compound; space group; case; theory; strain normal to the plane (at 1.4% shear strain) [%]; strain normal to the plane (at 3.5% shear strain) [%]; strain normal to the plane (at 7% shear strain) [%]; strain normal to the plane (at 10.5% shear strain) [%]; strain normal to the plane (at 14% shear strain) [%]; strain normal to the plane (at 15.8% shear strain) [%]
RhSi; P213; B20 structure, in shear on (001) along [100], other stresses relaxed; r2SCAN meta-GGA; 0.0; 0.0; 0.2; 0.4; 0.7; 0.8